rhombohedral magnesium cadmium manganese telluride (MgCdMn₂Te₄) in No. 160 by HSE06 hybrid DFT (remark: not the ground state) -> magnetization M 1.25 μ_B/atom
monoclinic palladium manganese nickel sulfide (Pd₆MnNiS₈) in No. 10, +0.5% [100] uniaxial strain by DFT (PBEsol) -> magnetization M 0.22 μ_B/atom
rhombohedral copper chromium tantalum sulfide (Cu₂Cr₃TaS₈) in No. 166, moments aligned ↑↑↓ by DFT-LDA -> magnetization M 0.19 μ_B/atom
Tl4MoS4 in P-43m by HSEsol (remark: doubtful) -> magnetization M 0.22 μ_B/atom
monoclinic iron cobalt carbide (FeCoC) in No. 10, ↑↑↓↓ by WC -> magnetization M 0.00 μ_B/atom
La2NiVO6 in R-3 by r2SCAN meta-GGA (remark: not the ground state) -> magnetization M 0.30 μ_B/atom
orthorhombic SrCuO₂ by PBEsol+SOC -> magnetization M 0.08 μ_B/atom
tetragonal BaCaMnCoO₅ in No. 139 by r2SCAN meta-GGA -> magnetization M 0.78 μ_B/atom
IrCo5 in P-62m by vdW-DF-C09 -> magnetization M 1.26 μ_B/atom
cubic FeNiSn intermetallic in No. 216 by DFT-LDA -> magnetization M 1.07 μ_B/atom
HfZrV2Se8 in P2/m, at 1 GPa by rev-vdW-DF2 -> magnetization M 0.18 μ_B/atom
tetragonal TiFePtNi intermetallic in No. 99 by WC -> magnetization M 0.68 μ_B/atom
NiPtIr6 in P4/nmm by r2SCAN meta-GGA -> magnetization M 0.29 μ_B/atom
tetragonal NpAsTe in No. 129 by PBEsol+SOC -> magnetization M 1.06 μ_B/atom
tetragonal Ti₄CrC₂N₃ in No. 107 by HSE06 hybrid DFT (remark: not the ground state) -> magnetization M 0.27 μ_B/atom
tetragonal europium nickel antimonide (EuNi₄Sb₂) in No. 136 by HSE06 hybrid DFT -> magnetization M 1.37 μ_B/atom
Fe3RhNi8 in C2/m by DFT-LDA -> magnetization M 1.15 μ_B/atom
tetragonal magnesium manganese selenide (MgMnSe₂) in No. 115, at a pressure of 6 GPa by HSE06 hybrid DFT -> magnetization M 1.25 μ_B/atom
triclinic Co₂NiIr₂Al₅ intermetallic in No. 2, C2/m atomic arrangement by DFT (PBEsol) -> magnetization M 0.09 μ_B/atom
CsCl-type cobalt monosilicide in No. 221 by DFT-LDA -> magnetization M 0.17 μ_B/atom
Sc3Co2Zn in P4/mmm by r2SCAN meta-GGA -> magnetization M 0.10 μ_B/atom
tetragonal MnFe₂PdPt₂ intermetallic in No. 99 by HSE06 hybrid DFT (remark: not the ground state; doubtful: the cell isn't fully relaxed) -> magnetization M 2.03 μ_B/atom
MnCo2Al in Fm-3m, +0.75% biaxial strain in the (001) plane by TASK -> magnetization M 1.26 μ_B/atom; vs measured: unstrained MnCo2Al (Fm-3m): saturation moment per atom 1 μB
monoclinic manganese niobium selenide (MnNbSe₃) in No. 11 by r²SCAN+rVV10 -> magnetization M 0.00 μ_B/atom
orthorhombic cesium neptunium copper sulfide (CsNpCuS₃) in No. 63 by r2SCAN meta-GGA -> magnetization M 0.50 μ_B/atom
CsCl-type uranium antimonide by PBEsol+SOC -> magnetization M 1.27 μ_B/atom
tetragonal CuFe₂CoNi intermetallic in No. 99 by HISS -> magnetization M 1.71 μ_B/atom
monoclinic cesium potassium chromium telluride (CsK₂Cr₃Te₆) in No. 12, (001)-layered antiferromagnetic order by r2SCAN meta-GGA -> magnetization M 0.00 μ_B/atom
orthorhombic barium titanium ruthenium oxide (Ba₄TiRuO₈) in No. 65 by DFT-LDA -> magnetization M 0.14 μ_B/atom
VCu8 in I4/mmm, +4.5% uniaxial strain along [001], other dimensions held by r2SCAN meta-GGA (remark: not the ground state) -> magnetization M 0.32 μ_B/atom
tetragonal Co₃Al₂ intermetallic in No. 123 by optPBE-vdW (remark: doubtful) -> magnetization M 0.40 μ_B/atom
tetragonal EuAgTeF in No. 129, -1.5% [110] uniaxial strain by DFT (PBEsol) -> magnetization M 1.75 μ_B/atom